DFT (PBEsol) run on Pd3NbMg2 [P4/mmm, #123], +2% biaxial strain in the (100) plane, other dimensions held finished: lowest zone-center optical phonon frequency (negative if imaginary) = 75.75 cm^-1
r²SCAN-L run on ordered Rb0.8Li0.2H [R-3m, #166] finished: calculated lowest direct bandgap = 3.229 eV